First-principles data

1. TaNb3As2Bi2 in Cm: PET-MAD-S 1.6 (machine-learned potential) lowest optical-branch frequency at the BZ center (negative for an imaginary mode) 83.52 1/cm
2. TiTaCr in Imma: OFR2 (remark: doubtful: it includes the strain energy of another functional's geometry) formation energy from the elements 0.0 eV/atom